{"formula": "gaseous CoOI2", "case": "name: diiodooxocobalt", "xc": "ωB97M-V//ωB97X-D3(BJ)", "remark": "not checked against measurements; a ground state's spin is unsure; not a one-electron transition, so may not be a spectrum's first strong band; probably a little low, as the bonds to iodine come out too short", "vertical EA [eV]": 3.56}
{"formula": "In2O3 in the amorphous state", "case": "O atom (neighbours In at 2.16 Å (which has 5 O), In at 2.19 Å (5 O), In at 2.19 Å (3 O), In at 2.29 Å (5 O); 3.61 Å from the defect) at an O vacancy holding one H (charge 0; as H on metal; the missing O was bonded to 3 In; nearest metals In at 2.1 Å, In at 2.5 Å, In at 2.5 Å, In at 3.3 Å and In at 3.6 Å)", "xc": "LAK on r²SCAN geometries", "remark": "a learned potential made the glass; it may ionize in a larger cell; this form is never the stable one in HSE06", "site-projected s spin magnetisation (PAW sphere) [electrons]": 0.006, "n_p↑ − n_p↓ within the atomic PAW sphere [electrons]": 0.045}
{"formula": "missing O atom near the interface of amorphous HfO2 with amorphous Al2O3", "case": "5.1 Å into the amorphous Al2O3 from interface 2, at a site bonded to 3 Al, Fermi level at the VBM of amorphous HfO2, against O2 molecules", "xc": "hybrid DFT (HSE06)", "remark": "one site in one model; not converged with the cell's size; not checked against measurements", "E_f (q = +1) [eV]": 2.84}
{"formula": "bare Mo(110) surface versus an amorphous Si3N4 surface with 4.3 NH2 per nm² and 4.3 NH per nm²", "case": "initial uptake of dicarbonyl(methylcyclopentadienyl)(nitrosyl)molybdenum after the inhibitor bis(dimethylamino)dimethylsilane (100 Pa; a layer with a one-molecule gap in each cell wherever it stays), precursor at 10 Pa", "xc": "transition-state theory on optB88-vdW//r²SCAN+rVV10 (no better than guessing on published processes)", "remark": "r2SCAN+rVV10 missed its lab check on sticking probabilities; first steps on ideal surfaces, not a film's selectivity; one patch of a glass that a learned potential made; the slab has a lower form; this approach missed its lab check on selectivity; uptake on Mo(110) may be too high", "log10 of the ratio of the uptake rate on Mo(110) to that on Si3N4 at 150 °C": 9.8, "log10 of the ratio of the uptake rate on Mo(110) to that on Si3N4 at 250 °C": 9.0, "log10 of the ratio of the uptake rate on Mo(110) to that on Si3N4 at 350 °C": 8.4}